Calculations on Al4CuRu3 [Pmmm] with GGA-PBEsol yield a reflectivity R(λ = 589 nm) of 53.84 %, a refractive index at 589 nm of 2.647, an imaginary part of the refractive index at 589 nm of 3.104, a refractive index at 193 nm of 2.435 and an imaginary part of the refractive index at 193 nm of 1.915.
Calculations on Au2Ni [I4/mmm] with r²SCAN yield a reflectivity R(λ = 589 nm) of 60.48 %, a refractive index at 589 nm of 2.490, an imaginary part of the refractive index at 589 nm of 3.608 and an imaginary part of the refractive index at 193 nm of 1.645.
Calculations on Ir2RuTiSi5 [P3m1] (at the lattice parameters of TiRuNi2Si5) with GGA-PBEsol yield a reflectivity R(λ = 589 nm) of 46.96 %, a refractive index at 589 nm of 2.458, an imaginary part of the refractive index at 589 nm of 2.565, a refractive index at 193 nm of 2.442 and an imaginary part of the refractive index at 193 nm of 2.170.
Calculations on BiNiAuSrSb [P4/nmm] with GGA-PBEsol yield a reflectivity R(λ = 589 nm) of 46.10 %, an imaginary part of the refractive index at 589 nm of 2.518, a refractive index at 193 nm of 1.229 and an imaginary part of the refractive index at 193 nm of 1.959.
Calculations on PtNb2 [I4/mcm] with WC yield a reflectivity R(λ = 589 nm) of 59.79 %, a refractive index at 589 nm of 3.537, an imaginary part of the refractive index at 589 nm of 3.821, a refractive index at 193 nm of 1.465 and an imaginary part of the refractive index at 193 nm of 2.113.
With TASK, we obtain for NiPt [Amm2] (+1% uniaxial strain along [001]) a reflectivity R(λ = 589 nm) of 69.10 %, a refractive index at 589 nm of 2.491, an imaginary part of the refractive index at 589 nm of 4.479, a refractive index at 193 nm of 1.245 and an imaginary part of the refractive index at 193 nm of 1.658.
With GGA-PBEsol, we obtain for silver metavanadate [C2/m] (at the lattice parameters of AgTaO3) (remark: doubtful: two programs disagree under PBEsol) a reflectivity R(λ = 589 nm) of 27.88 % and an imaginary part of the refractive index at 193 nm of 1.479.
With r²SCAN, we obtain for Fe6GaGe [P-6m2] (-2% biaxial strain in the (0001) plane) a reflectivity R(λ = 589 nm) of 58.56 %, a refractive index at 589 nm of 3.134, an imaginary part of the refractive index at 589 nm of 3.628, a refractive index at 193 nm of 1.947 and an imaginary part of the refractive index at 193 nm of 1.788.
Calculations on Ga5FeTa [P4/mmm] with SOGGA yield a reflectivity R(λ = 589 nm) of 52.67 %, a refractive index at 589 nm of 3.298, an imaginary part of the refractive index at 589 nm of 3.066, a refractive index at 193 nm of 1.382 and an imaginary part of the refractive index at 193 nm of 3.140.
Calculations on Mo3NbS2Se6 [P3m1] with rev-vdW-DF2 yield a reflectivity R(λ = 589 nm) of 45.03 %, a refractive index at 589 nm of 4.803, an imaginary part of the refractive index at 589 nm of 1.131, a refractive index at 193 nm of 1.447 and an imaginary part of the refractive index at 193 nm of 2.082.
Calculations on MgCdSe2 [Pmmn] (at the lattice parameters of PbMgSe2) with r2SCAN+rVV10 yield a reflectivity R(λ = 589 nm) of 28.16 %, a refractive index at 589 nm of 3.164, a refractive index at 193 nm of 1.995 and an imaginary part of the refractive index at 193 nm of 1.572.
With LAK, we obtain for GaAl2P2As [I4mm] a reflectivity R(λ = 589 nm) of 35.24 %, a refractive index at 589 nm of 3.756, an imaginary part of the refractive index at 589 nm of 0.761, a refractive index at 193 nm of 1.460 and an imaginary part of the refractive index at 193 nm of 2.771.
Calculations on MoSnO2 [P3m1] with rev-vdW-DF2 yield a reflectivity R(λ = 589 nm) of 80.72 %, a refractive index at 589 nm of 0.944, an imaginary part of the refractive index at 589 nm of 3.976, a refractive index at 193 nm of 2.406 and an imaginary part of the refractive index at 193 nm of 1.526.
Calculations on Ga2CdCoSr [P4/mmm] with r²SCAN yield a reflectivity R(λ = 589 nm) of 52.97 %, a refractive index at 589 nm of 4.358, an imaginary part of the refractive index at 589 nm of 2.891, a refractive index at 193 nm of 1.002 and an imaginary part of the refractive index at 193 nm of 1.934.
Calculations on Pt4Ag3Sn [I4/mmm] (+1.2% biaxial strain in the (110) plane) with r²SCAN yield a reflectivity R(λ = 589 nm) of 57.64 %, a refractive index at 589 nm of 2.480, an imaginary part of the refractive index at 589 nm of 3.363, a refractive index at 193 nm of 1.480 and an imaginary part of the refractive index at 193 nm of 1.674.
Calculations on Y2Pt4ZnIn3 [P-4m2] with r²SCAN yield a reflectivity R(λ = 589 nm) of 56.62 %, a refractive index at 589 nm of 2.009, an imaginary part of the refractive index at 589 nm of 3.077, a refractive index at 193 nm of 1.227 and an imaginary part of the refractive index at 193 nm of 1.720.
Calculations on NiAg [P4/mmm] with r²SCAN yield a reflectivity R(λ = 589 nm) of 55.09 %, a refractive index at 589 nm of 2.252, an imaginary part of the refractive index at 589 nm of 3.079, a refractive index at 193 nm of 1.198 and an imaginary part of the refractive index at 193 nm of 1.417.
Calculations on Al5Co2Ru3 [R-3m] (pressurized to 12 GPa) with r²SCAN yield a reflectivity R(λ = 589 nm) of 39.39 %, a refractive index at 589 nm of 2.784, an imaginary part of the refractive index at 589 nm of 2.013, a refractive index at 193 nm of 2.447 and an imaginary part of the refractive index at 193 nm of 1.295.
Calculations on Ag3GeS4 [Pmn21] with MS2 yield a reflectivity R(λ = 589 nm) of 13.75 %, a refractive index at 589 nm of 2.163, an imaginary part of the refractive index at 589 nm of 0.165, a refractive index at 193 nm of 2.239 and an imaginary part of the refractive index at 193 nm of 1.339.
Calculations on Pd4MoW [P4/mmm] ([001], [110] shear strain component = +4.5%) with MVS yield a reflectivity R(λ = 589 nm) of 63.91 %, a refractive index at 589 nm of 2.367, an imaginary part of the refractive index at 589 nm of 3.860, a refractive index at 193 nm of 0.982 and an imaginary part of the refractive index at 193 nm of 2.411.
With HSE06+BSE, we obtain for beta-NaFeO2-type magnesium silicon nitride a reflectivity R(λ = 589 nm) of 13.18 % and a refractive index at 589 nm of 2.140.
With r²SCAN, we obtain for La2Pt4InCd3 [P-4m2] a reflectivity R(λ = 589 nm) of 56.52 %, a refractive index at 589 nm of 1.799, an imaginary part of the refractive index at 589 nm of 2.953, a refractive index at 193 nm of 1.191 and an imaginary part of the refractive index at 193 nm of 1.520.
Calculations on Ga5AuCo4 [P4/mmm] with r²SCAN yield a reflectivity R(λ = 589 nm) of 48.67 %, a refractive index at 589 nm of 2.769, an imaginary part of the refractive index at 589 nm of 2.716, a refractive index at 193 nm of 2.225 and an imaginary part of the refractive index at 193 nm of 2.502.
Calculations on AlPtCoZr [F-43m] (at the lattice parameters of TiCoPtAl) with r²SCAN yield a reflectivity R(λ = 589 nm) of 46.49 %, a refractive index at 589 nm of 4.558, an imaginary part of the refractive index at 589 nm of 1.784, a refractive index at 193 nm of 2.032 and an imaginary part of the refractive index at 193 nm of 2.075.